At the GGA-PBEsol level, neutral antisite Bi on the Y sublattice in half-Heusler YNiBi (F-43m) (24-atom cell) shows a mean outward shift of the defect site's first shell of neighbours of -0.013 Å and a largest shift of a host atom of 0.046 Å.
At the GGA-PBEsol level, a neutral Al vacancy in Ni6AlBi (P4/mmm) (32-atom cell) shows a mean outward shift of the defect site's first shell of neighbours of -0.048 Å and a largest shift of a host atom of 0.097 Å.
At the GGA-PBEsol level, neutral antisite Cu on the Zn sublattice in intermetallic CuZn (R-3m) (32-atom cell) shows a mean outward shift of the defect site's first shell of neighbours of -0.020 Å and a largest shift of a host atom of 0.037 Å.
According to GGA-PBEsol, a neutral Sb-site vacancy in scandium palladium antimonide ScPdSb (Imm2) (under +0.75% of biaxial strain in the (110) plane (on the ordered crystal's own axes), 24-atom cell) has a mean outward shift of the defect site's first shell of neighbours of 0.065 Å and a largest shift of a host atom of 0.080 Å.
At the GGA-PBEsol level, neutral antisite Cu on the Se sublattice in α-CuInSe2 (32-atom cell) shows a mean outward shift of the defect site's first shell of neighbours of -0.035 Å and a largest shift of a host atom of 0.393 Å.
According to GGA-PBEsol, a neutral Al vacancy in AlInPSb (Pmm2) (32-atom cell) has a mean outward shift of the defect site's first shell of neighbours of -0.307 Å and a largest shift of a host atom of 0.568 Å.
According to PBE+D3(BJ), a neutral Mo-site vacancy (site 2 of 6) in Li2Mo6P3Cl3 (Pm) (28-atom cell) has a mean outward shift of the defect site's first shell of neighbours of -0.101 Å and a largest shift of a host atom of 0.593 Å.
At the r²SCAN level, a neutral N-site vacancy (next to 6 Ti) in hafnium zirconium titanium nitride HfZrTi4N6 (P-1) (24-atom cell) shows a mean outward shift of the defect site's first shell of neighbours of 0.078 Å and a largest shift of a host atom of 0.081 Å.
According to GGA-PBEsol, a neutral S-site vacancy in CaFeOS (P63mc) (32-atom cell) (remark: not the ground state) has a mean outward shift of the defect site's first shell of neighbours of -0.593 Å and a largest shift of a host atom of 0.650 Å.
At the GGA-PBE level, a neutral Sc-site vacancy in scandium gallium aluminum oxide ScGaAl2O6 (R3) (40-atom cell) shows a mean outward shift of the defect site's first shell of neighbours of 0.119 Å and a largest shift of a host atom of 0.250 Å.
At the GGA-PBEsol level, a neutral S-site vacancy in tantalum lead sulfide TaPbS2 (P63/mmc) (32-atom cell) shows a mean outward shift of the defect site's first shell of neighbours of -0.095 Å and a largest shift of a host atom of 1.496 Å.
At the rev-vdW-DF2 level, neutral antisite S on the Se sublattice (site 2 of 7) in WMo3SSe7 (P3m1) (36-atom cell) shows a mean outward shift of the defect site's first shell of neighbours of -0.037 Å and a largest shift of a host atom of 0.037 Å.
According to GGA-PBE, a neutral C vacancy (next to 3 Nb and 3 Ta) in TaNbC2 (R-3m) (32-atom cell) has a mean outward shift of the defect site's first shell of neighbours of 0.059 Å and a largest shift of a host atom of 0.064 Å.
At the GGA-PBE level, neutral antisite S on the Ga sublattice (site 1 of 2) in Ga3SbS4 (I4/mmm) (32-atom cell) shows a mean outward shift of the defect site's first shell of neighbours of 0.159 Å and a largest shift of a host atom of 0.316 Å.
According to GGA-PBEsol, a neutral Cu vacancy (site 1 of 2) in TiRhCu2Al8 (P422) (24-atom cell) has a mean outward shift of the defect site's first shell of neighbours of -0.056 Å and a largest shift of a host atom of 0.073 Å.
At the GGA-PBEsol level, neutral antisite Sc on the Y sublattice in yttrium scandium indium nitride YScInN3 (P3m1) (24-atom cell) shows a mean outward shift of the defect site's first shell of neighbours of -0.063 Å and a largest shift of a host atom of 0.066 Å.